- (101) face of α-cristobalite (SiO2) bearing 4.9 single silanols (≡Si–OH) per square nanometre, reaction O-In(NMe2)2* + H2O → O-In(NMe2)(OH)* + HNMe2 (co-reactant's ligand exchange; following O-H* + In(NMe2)3 → O-In(NMe2)2* + HNMe2; the grafted In is bonded to one O and one OH of the surface), slab area 1.63 nm² per cell: HSE06-D3(BJ)//r2SCAN+rVV10 (remark: r2SCAN+rVV10 missed its lab check on barriers; a barrierless path may exist; a lower path may exist; the starting surface has a lower form) activation barrier (from the adsorbed state) 0.23 eV, transition-state energy (relative to the separated reactants) -0.51 eV, reverse barrier (from the adsorbed products) 0.43 eV, overall barrier (largest rise from any state to a later one, desorption included) 0.78 eV
- OsSi [Pm-3m], freestanding nanowire (growth direction [110], diameter 0.97 nm), 24-atom Os12Si12 repeat unit, axial transport at 300 K: PBEsol on rescaled r2SCAN geometries (remark: not checked against measurements) ballistic conductance (Fermi level shifted by -0.2 eV) 6.77 G₀, ballistic conductance (Fermi level shifted by -0.1 eV) 6.50 G₀, ballistic conductance (Fermi level shifted by +0.1 eV) 6.87 G₀, ballistic conductance (Fermi level shifted by +0.2 eV) 6.67 G₀